Experimentally, RbF (Fm-3m) has a band gap of 10.4 eV.
Q: What does HSE06 give for B1 rubidium fluoride?
A: The calculated bandgap energy is 7.64 eV.